{"compound": "PdAlF6", "space_group": "C2/m", "method": "SevenNet-l3i5 (machine-learned potential)", "remark": "doubtful: it includes the strain energy of another functional's geometry", "formation energy [eV/atom]": -2.3}
{"compound": "ruthenium tetroxide", "space_group": "C2/c", "system": "under an applied pressure of 1.5 GPa", "method": "BEEF-vdW", "lowest optical phonon at the zone centre (negative if imaginary) [cm⁻¹]": 46.85}